Calculated properties

- missing O atom with 2 H atoms added, near the boundary of amorphous La₂O₃ on amorphous SiO₂, a-La₂O₃ side of interface 1, d = 0.5 Å: r²SCAN (remark: one site in one model; includes a wider rearrangement of the stack; its depth differs with its charge; the same calculation in HSE06 missed its lab check) defect level (+2/0) above EV of a-La₂O₃ 2.48 eV